Calculated properties

According to PET-OMat-S (machine-learned potential), ScAg₂Si₂ (space group #139) has a cell volume per atom of 17.7 Å³ per atom.
According to MS2, LiScAuTl (space group #216) has a cell volume per atom of 18.1 Å³ per atom.
According to r2SCAN+D3(BJ), Ba₂InO₃Cl (space group #129) has a cell volume per atom of 19.1 Å³ per atom.
At the DFT (r2SCAN) level, Ba3NiO4 (space group R-3c) (-2.4% uniaxial strain along [11-20]) shows a cell volume per atom of 18.3 Å³ per atom.